Simulation summary

Within HSE06, Al on Si's site near the interface of nitrided SiO2 on the polar faces of 4H-SiC (5.8 Å inside 4H-SiC at interface 1 with nitrided SiO2 (Si face, (0001))) (remark: one site in one model; this method missed its lab check) is found to have a transition level above valence band of 4H-SiC (0/-1) of 0.61 eV.
Within HSE06, the oxygen interstitial (O_i) in the vicinity of the Al2O3–4H-SiC(0001) interface (0.4 Å into the amorphous Al2O3 from interface 2, the C face, (000-1), of 4H-SiC against Al2O3, bonded to 1 C + 2 Si at charge +2, bonded to 1 Al + 1 C at charge -2) (remark: one site in one model; a metastable level; includes a wider rearrangement of the stack; involves a charge that breaks a bond of the interface's own; not converged with the cell's size; this method missed its lab check) is found to have a transition level above valence band of 4H-SiC (0/-1) of 1.60 eV, a transition level below conduction band of 4H-SiC (0/-1) of 1.54 eV, a transition level above valence band of amorphous Al2O3 (0/-1) of 4.00 eV, a transition level below conduction band of amorphous Al2O3 (0/-1) of 1.44 eV, a transition level above valence band of 4H-SiC (-1/-2) of 0.49 eV and a transition level below conduction band of 4H-SiC (-1/-2) of 2.64 eV.